| formula | space group | case | functional | remark | result |
|---|---|---|---|---|---|
| SbB₂O₄F | P3₂, #145 | (10-10) surface plane, terminated by F over O and SbB, from the bulk band edges | DFT-HSE06 | - | ionization energy 8.6 eV |
| Bi12SnO20 | I23 | (110) surface, ending in half a plane of Bi over 3 O | DFT-r2SCAN | - | outer atoms move out from slab middle (Bi) -0.29 Å |
| GeAsSe | Pnna | F on Se's site, in the growth that favours it most | r2SCAN+rVV10 with HSE06 band edges | - | formation energy with Fermi level at valence band top (charge +1) 0.23 eV; formation energy with Fermi level at valence band top (charge 0) 1.39 eV; formation energy with Fermi level at valence band top (charge -1) 2.58 eV |
| InGeTe3 | R-3 | Se on Te's site, in the growth that favours it most | r2SCAN+rVV10 with HSE06 band edges | - | formation energy with Fermi level in mid gap 0.06 eV |
| K8At5Br3 | R-3m | Br vacancy | r2SCAN+rVV10 with HSE06 band edges | further charges may be stable | transition level above valence band (+1/0) 2.96 eV; transition level below conduction band (+1/0) 1.06 eV |
| beta-Ga₂O₃ | C2/m, #12 | complex of Al substituting for Ga and Ca substituting for Ga (Al_Ga–Ca_Ga) | DFT-HSE06 | - | binding energy (positive if they attract) (Fermi level at the host's own trapped hole's level) 0.12 eV; binding energy (positive if they attract) (Fermi level at mid-gap) 0.05 eV; binding energy (positive if they attract) (Fermi level at the conduction band's bottom) 0.05 eV; binding energy (positive if they attract) (between neutral defects) 0.10 eV |
| hexagonal La₂O₃ | P-3m1, #164 | complex of Al substituting for La and N substituting for O (Al_La–N_O) | PBE0 | - | transition level above valence band (+4/+2) 2.31 eV; transition level above valence band (+2/-1) 2.69 eV |
| ordered Ga₀.₁₂₅Al₀.₈₇₅N | Cm, #8 | - | DFT-r2SCAN | - | volume 11 Å³ per atom |
| SrCa₃IrO₆ | C2, #5 | (110) surface plane, terminated by Sr over O, from the bulk band edges | DFT-HSE06 | - | electron affinity 2.1 eV |
| NiF₃ | R-3, #148 | (01-12) surface plane, terminated by F over 2 F, from the bulk band edges | r2SCAN+U | - | electron affinity 8.4 eV |
| YVₓFe₁₋ₓO₃ (x = 0.25) | Pnma, #62 | randomly mixed alloy | r2SCAN+U | - | formation energy -3.0 eV per atom |
| SrGa₂Ge₂O₈ | P2₁/c, #14 | F substituting for O (F_O), site 4e at 0.42 0.2 0.58, in the growth that favours it most | r2SCAN with HSE06 band edges | - | formation energy with Fermi level at valence band top (charge +1) -1.93 eV; formation energy with Fermi level at valence band top (charge -1) 6.07 eV |
| Ba₂ZnAsN | P2₁/m, #11 | (100) surface plane, terminated by BaN over Ba | r2SCAN+rVV10 | - | computed gap at face 0.87 eV |
| Au2(Se2O5)(SeO3)2 | C2/c | N on O's site, site 8f at 0.1 0.01 0.5 | DFT-HSE06 | further charges may be stable | transition level above valence band (+3/+2) 0.53 eV; transition level below conduction band (+3/+2) 2.45 eV; transition level above valence band (+2/0) 0.85 eV; transition level below conduction band (+2/0) 2.13 eV; transition level above valence band (0/-1) 2.35 eV; transition level below conduction band (0/-1) 0.63 eV |
| theta-Al₂O₃ | C2/m, #12 | Mg substituting for Al (Mg_Al), site 4i at 0.34 0 0.18 | DD-RSH-CAM | further charges may be stable | zero phonon line (electron capture at charge 0) 6.37 eV; relaxation energy (electron capture at charge 0) 1.69 eV; mean phonon energy (electron capture at charge 0) 74 meV; lower bound on the Huang Rhys factor (electron capture at charge 0) 22.7; classical barrier to nonradiative capture (electron capture at charge 0) 3.25 eV; emission peak if radiative (electron capture at charge 0) 4.69 eV |
| double perovskite Ba₂MgMoO₆ | - | - | r2SCAN with HSE06 band edges | only lower bounds | p type limit above valence band 1.54 eV; n type limit below conduction band -0.77 eV |